DFT results

r²SCAN with the coupling to phonons run on NiY2 (space group Pnma, no. 62), spin-orbit: if heavy finished: Sommerfeld coefficient γ (r2SCAN, SOC-corrected where applicable) = 12.48 mJ/(mol K²)
r²SCAN+rVV10 run on RbLiZnO2 (space group I-4m2), (001) surface (remark: may be polar) finished: γ_surf = 1.67 J/m2
r²SCAN run on Pt2Si (space group P-62m, no. 189) finished: shear elastic modulus = 33 GPa, tensile modulus = 95 GPa
r²SCAN run on CeV2O5 (space group Pbam) finished: magnetic moment per atom = 0.50 μB per atom